Simulation summary

| compound | space group | system | method | remark | E_form [eV] |
|---|---|---|---|---|---|
| KLiAgI₃ | Pmm2, no. 25 | neutral antisite K on the Ag sublattice (KAg), 24-atom cell, μi = μi(pure element) | r2SCAN | doubtful: it includes the strain energy of another functional's geometry | -1.92 |
| ordered MoS₀.₇₅Te₁.₂₅ | Cm, no. 8 | neutral Te self-interstitial (Teᵢ), 24-atom cell, μi = μi(pure element) | optB88-vdW | doubtful: it includes the strain energy of another functional's geometry | 2.94 |
| orthorhombic MgSiN2 | Pna21 | neutral N vacancy (site 1 of 2), 32-atom cell, from the pure elements | SevenNet-0 (machine-learned potential) | - | 5.78 |
| YScNb2O8 | P2 | neutral Nb vacancy (4-fold site), 24-atom cell, from the pure elements | PBEsol | - | 16.85 |
| SnGeSeTe | R3m | neutral Sn-on-Ge antisite, 28-atom cell, from the pure elements | PBEsol | doubtful | -0.30 |
| ZrSnS₂Se₂ | Pm, no. 6 | neutral antisite Sn on the Se sublattice (SnSe) (next to 2 Sn and 1 Zr), 24-atom cell, μi = μi(pure element) | PBE+D3(BJ) | - | 0.55 |
| ordered CuIn₀.₅Ga₀.₅O₂ | P-3m1, no. 164 | neutral O monovacancy (VO) (next to 1 Cu), 32-atom cell, μi = μi(pure element) | PBEsol | - | 3.82 |
| NiMoP₂ | P6₃/mmc, no. 194 | neutral antisite Ni on the Mo sublattice (NiMo), 32-atom cell, μi = μi(pure element) | PBEsol | - | 2.26 |
| Ru | Fm-3m | neutral Ru interstitial, 36-atom cell, from the pure elements | r2SCAN | - | 5.88 |
| Ga₄Al₂As₅N | Pm, no. 6 | neutral antisite As on the Ga sublattice (AsGa) (site 1 of 4), 24-atom cell, μi = μi(pure element) | r2SCAN | - | 1.99 |
| BaHfS3 | I4/mcm | neutral Hf vacancy, 30-atom cell, from the pure elements | PET-OMat-S (machine-learned potential) | - | 8.35 |
| Li₃Ga₂ | R-3m, no. 166 | neutral antisite Li on the Ga sublattice (LiGa), 35-site supercell, μ_Ga at the Ga-rich limit | optB88-vdW | doubtful: it includes the strain energy of another functional's geometry | 1.30 |
| NiFe | P-6m2, no. 187 | neutral antisite Ni on the Fe sublattice (NiFe), 36-site supercell, μ_Ni at the Ni-rich limit | PBEsol | - | -0.20 |
| ZrTiNbN₃ | I4mm, no. 107 | neutral antisite Nb on the Ti sublattice (NbTi), in-plane strain: -1% biaxial, plane: (001), cell size: 30 atoms, μi = μi(pure element) | PET-MAD-S 1.6 (machine-learned potential) | - | 1.42 |
| Ba3TaTi2O9 | Cmmm | neutral Ba vacancy (site 1 of 2), 30-atom cell, from the pure elements | r2SCAN | doubtful: it includes the strain energy of another functional's geometry | 3.91 |
| BaZnAsF | P4/nmm, no. 129 | neutral Zn monovacancy (VZn), 32-atom cell, μi = μi(pure element) | PBE | doubtful: it includes the strain energy of another functional's geometry | 1.78 |